At the PBEsol level, CsCl-type ScAl shows a ρ_max/ρ_min over crystal directions of 1.00, a minimum eigenvalue of the electron-phonon resistivity tensor ρe-ph at 300 K of 15.51 uOhm cm and a square-wire resistivity ρ (w = 8 nm, T = 300 K) of 38.7 uOhm cm.
At the an independent-particle absorption spectrum with spin-orbit coupling (r²SCAN, with HSE06's shift) level, AgTe (Pnma) (gap: HSE06, wavelength: 589, thickness: 30) shows a calculated absorption onset relative to the band gap with spin–orbit coupling of 0.01 eV, a SOC-included refractive index at a wavelength of 589 nm of 3.92 and a birefringence Δn at 589 nm including spin-orbit coupling of 0.234.
According to r²SCAN+rVV10, AgCuHgI2Br2 (C2) has a formation energy per atom of -0.3 eV atom⁻¹.
At the HSE06 level, the bismuth tin selenide Bi4SnSe7 (P-3m1) shows a calculated direct band gap of 0.74 eV.
At the r2SCAN level, NaY(PO4)F (C2/m) shows a cell volume per atom of 12 Å³ per atom.
According to r²SCAN+rVV10, the zirconium antimonide Zr3Sb (Pm-3n) has a hyperbolic bandwidth of 0.00 eV, a chroma in the L*a*b* color space of 12, a lightness in CIE L*a*b* colour space of 81, an a* (CIE 1976 L*a*b*) of -3, a CIE b* of 12 and a minimum plasma energy over polarizations of 4.16 eV.
According to HSE06, the lithium telluride Li2Te (P-43m) has a total magnetic moment per atom of 0.0 Bohr magnetons per atom.
At the r2SCAN level, the rubidium iridium silicide RbIr4Si3 (P4/mmm) shows a formation energy per atom of -0.5 eV atom⁻¹.
According to PBE0, ZnPt(CN)4 (Pccm) has a PBE0 band gap of 5.98 eV.
At the r²SCAN+rVV10 level, the cesium protactinium sulfide CsPa2S6 (P4/mmm) shows a cell volume per atom of 32 Å³ per atom.
According to r²SCAN+rVV10, the potassium lithium beryllium fluoride KLiBe2F6 (I4) has a calculated direct band gap of 7.51 eV.
According to r²SCAN with independent particles and HSE06's gap, Zn4P2Se (I-4m2) (gap: HSE06, wavelength: 589, thickness: 500) has an ε∞ (IPA) of 9.36.